First-principles data

crystal, space group, case, method, calculated band-gap energy [eV]
Cs2K2OBr2, I4/mmm, -, PBEsol, 1.42
ordered InSe2.5S0.5, P1, -, HSE06+D3(BJ), 1.38
KLa2NbO6, C2/m, -, r²SCAN, 4.22
Fe2BiSbO8, Immm, +0.8% uniaxial strain parallel to [100], HSE06, 2.03
Sc3Zr2TiCo6, Cmmm, -, LDA, 0.00
ScRuZn2, I4/mmm, in the unit cell of YRuZn2, revTPSS, 0.00
CuAu-I Ga0.5Al0.5As, -, "biaxially strained by -2.25% in the (100) plane, cell otherwise fixed", DD-r2SCANH, 1.86
LiCd2GaS4, I-42m, -1.5% biaxial strain in the (001) plane, LDA, 1.88
ordered Hf0.5Ti0.5WO4, Cmmm, in the unit cell of HfZr2TiO8, HSE06, 0.00
Sc2ZrIn, Pmm2, -, HISS, 0.00
TaNbN, P31m, -, PBEsol, 0.00
pyrite-type platinum diphosphide, Pa-3, -, HLE17, 0.56